First-principles data

Formula; Case; Functional; Remark; Result
amorphous SiO2 bearing 4.1 OH groups per square nanometer; "C atom (in a molecule with no bond to the surface; bonded to O and Mo; one of 6 alike) of intact adsorbed Mo(CO)6, coverage 0.69 per nm²"; r²SCAN ΔSCF on r²SCAN+rVV10 geometries; "not checked against measurements; one small patch, and a learned potential made the glass; the surface is metastable, as it has a lower form"; "core-level C 1s binding-energy shift (relative to C bonded to O and Mo in gaseous hexacarbonylmolybdenum) -0.60 eV; initial-state part of the C 1s shift (relative to C bonded to O and Mo in gaseous hexacarbonylmolybdenum) 0.04 eV; final-state (screening) part of the C 1s shift (relative to C bonded to O and Mo in gaseous hexacarbonylmolybdenum) -0.64 eV"
2×1-reconstructed Si(100) slab with both atoms of every dimer singly H-terminated; "C atom (in C6H19AlN3; bonded to 3 H and N; C-N 1.48 Å; one of 2 alike) of reacted Al(NMe2)3 (turned into C6H19AlN3 (with H from the slab, on Si)), coverage 0.85 per nm²"; HSE06 ΔSCF on r²SCAN+rVV10 geometries; "not checked against measurements; other products may be lower"; Eb(C 1s) − Eb(1s of C bonded to 3 H and N in gaseous Al(NMe2)3) -0.09 eV
pristine am-InGaZnO4 surface; "C atom (in C4H10Al; bonded to 3 H and C; C-C 1.53 Å) of reacted AlEt3 (split into C4H10Al (on O) and C2H5 (on Ga)), coverage 0.86 per nm²"; r²SCAN ΔSCF on r²SCAN+rVV10 geometries; "not checked against measurements; one small patch, and a learned potential made the glass; other products may be lower"; "C 1s core-level shift with respect to C bound to 3 H and one C in gas-phase triethylaluminum -0.71 eV; initial-state part of the C 1s shift (relative to C bonded to 3 H and C in gaseous AlEt3) 0.56 eV; final-state (screening) part of the C 1s shift (relative to C bonded to 3 H and C in gaseous AlEt3) -1.27 eV"
bare Ru(0001); "C atom (in C12H10Mo; bonded to H and 2 C, and to Ru of the surface) of reacted Mo(C6H6)2 (split into C12H10Mo (on Ru) and 2 × H (on Ru)), coverage 0.99 per nm²"; r²SCAN ΔSCF on r²SCAN+rVV10 geometries; "not checked against measurements; other products may be lower"; "core-level C 1s binding-energy shift (relative to C bonded to H, 2 C and Mo in gaseous Mo(C6H6)2, after adding the adsorbate-free surface's work function) -0.57 eV; initial-state part of the C 1s shift (relative to C bonded to H, 2 C and Mo in gaseous Mo(C6H6)2, after adding the adsorbate-free surface's work function) 1.92 eV; final-state (screening) part of the C 1s shift (relative to C bonded to H, 2 C and Mo in gaseous Mo(C6H6)2, after adding the adsorbate-free surface's work function) -2.49 eV"
Mo(110) with one threefold-site O atom per two top-layer Mo atoms (2×1 periodicity); "C atom (in C9H17N2Zr; bonded to 3 H and N; one of 4 alike) of reacted ZrCp(NMe2)3 (split into C9H17N2Zr (on Mo and O) and C2H6N (on Mo)), coverage 0.89 per nm²"; PBEsol ΔSCF on r²SCAN+rVV10 geometries; "not checked against measurements; other products may be lower"; C 1s XPS chemical shift vs. C bonded to 3 H and N in gas-phase CpZr[N(CH3)2]3 (adsorbate-free surface work function added) -0.66 eV
TiN(111) with a complete O monolayer at the would-be N positions and 1/3 ML of H bound to O; "C atom (in C4HF5, which has no bond to the surface; bonded to H and 2 C) of reacted hexafluorobutadiene (split into C4HF5 (with H from the slab, with no bond to the surface) and HF (with H from the slab, with no bond to the surface)), coverage 1.08 per nm²"; r²SCAN ΔSCF on r²SCAN+rVV10 geometries; "not checked against measurements; an idealized termination; other products may be lower; a charge-transfer final state, so the main line may lie higher"; "core-level C 1s binding-energy shift (relative to C bonded to 2 C and F in gaseous C4F6, after adding the adsorbate-free surface's work function) -5.68 eV; final-state (screening) part of the C 1s shift (relative to C bonded to 2 C and F in gaseous C4F6, after adding the adsorbate-free surface's work function) -1.48 eV"
surface-hydroxylated (0001) α-Al2O3 (areal density of bridging OH = 15.3 nm⁻²); "C atom (bonded to 3 H and B; one of 3 alike) of intact adsorbed BMe3, coverage 0.73 per nm²"; r²SCAN ΔSCF on r²SCAN+rVV10 geometries; not checked against measurements; "core-level C 1s binding-energy shift (relative to C bonded to 3 H and B in gaseous BMe3) -1.98 eV; initial-state part of the C 1s shift (relative to C bonded to 3 H and B in gaseous BMe3) -0.86 eV; final-state (screening) part of the C 1s shift (relative to C bonded to 3 H and B in gaseous BMe3) -1.12 eV"
model 4 of a 4H-SiC slab with SiO2-covered polar surfaces; "C atom (bonded to 1 C at 1.53 Å and 3 Si at 1.92 to 2.03 Å; 0.8 Å from the defect's centre; 1.3 Å into the 4H-SiC from the interface at the Si face (0001) of 4H-SiC) at a regular C-C bond (charge +2; 1.2 Å into the 4H-SiC from the interface at the Si face (0001) of 4H-SiC) in a stack"; PBEsol ΔSCF on HSE06 geometries; "atoms' shifts narrowly missed their lab check; one small model of the interface; a bond of the stack has broken; a final state kept from drawing electrons into an empty level"; "EB(C 1s) − ⟨EB⟩(C 1s inside defect-free 4H-SiC) 2.06 eV; C 1s initial-state shift with respect to the average binding energy in the interior of the 4H-SiC without the defect 2.14 eV; C 1s final-state shift with respect to the mean line in the interior of pristine 4H-SiC -0.08 eV"
bare monoclinic HfO2(-111); "C atom (in C2H5S; bonded to 3 H and C) of reacted EtSH (split into C2H5S (on Hf) and H (on O)), coverage 0.76 per nm²"; PBEsol ΔSCF on r²SCAN+rVV10 geometries; "not checked against measurements; other products may be lower"; shift in carbon 1s binding energy from that of C bonded to 3 H and C in ethyl mercaptan vapor -1.06 eV
bare monoclinic ZrO2(-111); "C atom (in C4F4; bonded to 2 C, and to Zr of the surface) of reacted hexafluorobutadiene (split into C4F4 (on O and Zr) and 2 × F (on Zr)), coverage 0.75 per nm²"; PBEsol ΔSCF on r²SCAN+rVV10 geometries; "not checked against measurements; other products may be lower; less sure, as electrons probably drifted into a level that the hole pulls down"; core-level C 1s binding-energy shift (relative to C bonded to 2 C and F in gaseous C4F6) -4.78 eV
bare Cu(111); "C atom (bonded to H, C and N; one of 2 alike) of intact adsorbed 1,3-dimethylimidazol-2-ylidene, coverage 1.14 per nm²"; PBEsol ΔSCF on r²SCAN+rVV10 geometries; "not checked against measurements; the hole is probably overscreened in this small cell; a charge-transfer final state, so the main line may lie higher"; core-level C 1s binding-energy shift (relative to C bonded to H, C and N in gaseous IMe, after adding the adsorbate-free surface's work function) 0.10 eV
clean (100) facet of the cubic polymorph of TaN (distorted structure); "C atom (in C4F6; bonded to F and 2 C; one of 2 alike) of reacted octafluorocyclobutane (split into C4F6 (on Ta) and 2 × F (on Ta)), coverage 0.65 per nm²"; PBEsol ΔSCF on r²SCAN+rVV10 geometries; "not checked against measurements; the thin slab distorts; the surface is metastable, as it has a lower form; the slab is probably too thin, so it may be 0.4 eV off; other products may be lower"; core-level C 1s binding-energy shift (relative to C bonded to 2 F and 2 C in gaseous C4F8, after adding the adsorbate-free surface's work function) -5.70 eV
adsorbate-free β-Si3N4(0001); "C atom (bonded to H and 2 C, and to Si of the surface; one of 2 alike) of intact adsorbed pyridine, coverage 0.67 per nm²"; r²SCAN ΔSCF on r²SCAN+rVV10 geometries; "not checked against measurements; the surface is metastable, as it has a lower form"; "core-level C 1s binding-energy shift (relative to C bonded to H and 2 C in gaseous pyridine, 1.39 and 1.39 Å from its heavy neighbours) -1.13 eV; initial-state part of the C 1s shift (relative to C bonded to H and 2 C in gaseous pyridine, 1.39 and 1.39 Å from its heavy neighbours) 0.36 eV; final-state (screening) part of the C 1s shift (relative to C bonded to H and 2 C in gaseous pyridine, 1.39 and 1.39 Å from its heavy neighbours) -1.49 eV"
clean NiSi(010) (Pnma setting, b the shortest axis); C atom (bonded to 3 H, and to Ni of the surface) of intact adsorbed InMe3, coverage 0.89 per nm²; r²SCAN ΔSCF on r²SCAN+rVV10 geometries; "not checked against measurements; the thin slab distorts; the surface is metastable, as it has a lower form; partly dissociated, with a bond stretched by over 18%; at best metastable, as a reacted form is lower"; "chemical shift ΔEb of the C 1s core level, vacuum-referenced by adding the adsorbate-free surface's work function, relative to C bound to 3 H and In in an isolated In(CH3)3 molecule -1.58 eV; initial-state part of the C 1s shift (relative to C bonded to 3 H and In in gaseous InMe3, after adding the adsorbate-free surface's work function) 0.92 eV; final-state (screening) part of the C 1s shift (relative to C bonded to 3 H and In in gaseous InMe3, after adding the adsorbate-free surface's work function) -2.50 eV"
bare Rh(111); C atom (bonded to 2 F, and to 2 Rh of the surface) of intact adsorbed CF2, coverage 1.01 per nm²; PBEsol ΔSCF on r²SCAN+rVV10 geometries; not checked against measurements; XPS chemical shift of C 1s vs. C bonded to 2 F in CF2(g) (adsorbate-free surface work function added) -5.72 eV
clean RuAl(110); "C atom (in CH3; bonded to 3 H, and to Al and 2 Ru of the surface) of reacted Pt(MeCp)Me3 (split into C8H12Pt (on Al and Ru), CH3 (on Al and Ru) and H (on Ru)), coverage 1.00 per nm²"; r²SCAN ΔSCF on r²SCAN+rVV10 geometries; "not checked against measurements; other products may be lower"; "C 1s binding energy plus the adsorbate-free surface's work function, minus the 1s binding energy of C bonded to 3 H and Pt in gas-phase Pt(MeCp)Me3 -0.42 eV; initial-state part of the C 1s shift (relative to C bonded to 3 H and Pt in gaseous Pt(MeCp)Me3, after adding the adsorbate-free surface's work function) 2.16 eV; final-state (screening) part of the C 1s shift (relative to C bonded to 3 H and Pt in gaseous Pt(MeCp)Me3, after adding the adsorbate-free surface's work function) -2.58 eV"